crystal & symmetry & case & method & remark & effective mass of electrons [m_0] \\
\hline
BaSiAs₂O₈ & C2/m & - & BEEF-vdW & - & 0.50 \\
Al₄InAs₄Sb & R3m & biaxial ε∥ = +1%, (0001) plane & SCAN & - & 0.09 \\
NaBrI₆ & R3̄m & - & PBEsol & - & 0.19 \\
SeO₃ & P4̄2₁c & P = 4 GPa & r2SCAN+D3(BJ) & - & 0.55 \\
Al₂SeSCl₂ & Pm & - & TASK & doubtful & 0.48 \\
Hf3ZrO8 & P-1 & - & PBEsol & - & 0.87 \\
Hg₃Mg₃Se₂Te₄ & P3m1 & - & r2SCAN & - & 0.06 \\
Cd2Ge2PAs3 & C2 & - & r2SCAN & - & 0.03 \\
C₄H₅N₂O₃P & P2₁/c & P = 2 GPa & r2SCAN+D3(BJ) & - & 2.20 \\
AlIn₃O₆ & Cmc2₁ & - & r2SCAN & - & 0.22 \\
InAl4P4Sb & R3m & +3% biaxial strain in the (0001) plane & HSE06 & - & 0.37 \\
ZnBa₂O₃ & Immm & +1% uniaxial strain parallel to [100] & PBEsol+D3(BJ) & - & 0.55 \\
K2GeI4 & I4/mmm & - & r2SCAN & - & 0.14 \\
SnPbS₂ & Amm2 & biaxial ε∥ = +1%, (001) plane & MS0 & - & 0.22 \\
Cs2MgPb & Cmcm & - & r2SCAN & - & 0.14 \\
Sc₄InN₅ & I4/m & +1.5% (001) biaxial strain, out-of-plane dimension fixed & PBEsol & - & 0.58 \\
C4H8N10O8 & P-1 & - & rVV10 & doubtful & 4.46 \\
Ta₂Na₂Se₃S & P3m1 & biaxial ε∥ = +2%, (0001) plane & MGGAC & doubtful & 0.39 \\
AgCs₃H₄ & Imm2 & - & r2SCAN & doubtful & 0.75 \\
WOBr₂I₂ & P1 & - & rev-vdW-DF2 & - & 0.41 \\
MgSnF6 & Fm-3m & - & PBEsol & - & 0.61 \\
Pb2Zn6Se4Te3S & Fmm2 & - & r2SCAN & doubtful: two programs disagree under PBEsol & 0.41 \\
C₄H₉NO₄Se & Pc & P = 4 GPa & r2SCAN & - & 1.89 \\
PdRuHf₂P₂ & I4̄2d & - & HLE16 & doubtful & 0.90 \\
KLaSn2O6 & P4/mmm & - & PBEsol & - & 0.21 \\
ScGe₂SbTe₅ & P3m1 & - & TASK & - & 0.18 \\
Cs₂SeS₂ & Cmc2₁ & -3% uniaxial strain parallel to [001] & r2SCAN & - & 0.61 \\
BiBa₄I₅ & Immm & shear strain of +2.25% between the [010] and [001] directions & PBEsol & - & 0.39 \\
CuAg₂FrSe₂ & C2/m & - & r2SCAN & - & 0.58 \\
Ga₄TeSeS₂ & - & two-dimensional (2D) nanosheet, +0.75% uniaxial strain along the shortest lattice vector & PBEsol & - & 0.21 \\
Au₆CsFrSe₄ & C2/m & +2.4% (010) biaxial strain, out-of-plane dimension fixed & r2SCAN & doubtful: it relaxed to a cell whose proportions differ from the given one's by over 8% & 0.37 \\
TlAgNa₂F₆ & R3 & P = 7.5 GPa & SG4 & - & 0.57 \\